Calculated properties

| compound | space group | case | theory | remark | result |
|---|---|---|---|---|---|
| Mg5Se4Te | I-4m2, #119 | - | LDA | - | orientationally averaged effective hole mass (harmonic average) 0.694 mₑ; Voigt–Reuss–Hill shear modulus 16.11 GPa; isotropic Young's modulus in the Voigt–Reuss–Hill (VRH) scheme 43.68 GPa; C11 78.25 GPa; C12 30.86 GPa |
| CdMg2O4Zn | R-3m, #166 | - | PBEsol | - | electron effective mass m* 0.25 mₑ |
| CdS3Sn | R32, #155 | - | SevenNet-0 (machine-learned potential) | - | C44 12.54 GPa; Voigt-Reuss-Hill Poisson ratio ν_VRH 0.402; longitudinal acoustic velocity (polycrystalline average) 4.253 km/s; vt (polycrystal) 1.726 km/s; elastic Debye temperature θD 204.9 K |
| B2 MgPd | - | - | SevenNet-l3i5 (machine-learned potential) | - | formation enthalpy -0.7 eV/atom |
| C5Mo2TaW2 | P3m1, #156 | at 3 gigapascals | r2SCAN | - | theoretical bandgap energy 0.0 eV |
| Co2FeNi4Zn | Pmm2, #25 | - | PBEsol | - | formation enthalpy -0.1 eV/atom |
| Si3Ti2Zr3 | P63/mcm, #193 | - | r2SCAN | - | DOS near EF (about ±0.4 eV) 0.543 states/eV per atom |
| Mo3S3Te5W | Pm, #6 | (001) biaxial strain, ε∥ = +1.6%, ε⊥ = 0 | HSE06@PBE | - | theoretical lowest direct bandgap 1.303 eV |
| Br6CsPb2Rb | P4/mmm, #123 | - | PBEsol | - | formation enthalpy -1.4 eV/atom |
| AlAs4B3 | Imm2, #44 | - | r2SCAN+D3(BJ) | - | DOS near EF (about ±0.4 eV) 0.139 states/eV per atom |
| AuIn2Sb3 | Cm, #8 | ordered, space group Cm | LAK | doubtful: it includes the strain energy of another functional's geometry | formation enthalpy -0.1 eV/atom |
| Pt2S2SeSnTe3 | - | two-dimensional crystal, -1.2% uniaxial strain along the shortest lattice vector | r2SCAN | - | strain energy per atom 1.375 meV per atom; in-plane uniaxial stress (+ tensile, − compressive) -0.849 N/m |